Computed values

Calculations on Cu impurity at the bcc W Σ9 (114)[1-10] symmetric tilt GB (replacing W, 4.69 solute atoms per nm²) with r²SCAN yield a nearest-neighbor Cu-W distance (shortest) of 2.49 angstrom, a Bader partial charge on the Cu solute of -0.57 e and a solute-induced expansion normal to the boundary (relative to the clean boundary) of -0.36 angstrom.